Computed values

r2SCAN run on Ca2CuFeO3S (P4/nmm) finished: principal EFG component V_zz at the S site = 1.51 ×10²¹ V/m², asymmetry parameter of the electric field gradient at S = 0.00, abs(C_Q) for S = 2.54 MHz, highest S NQR frequency = 1.27 MHz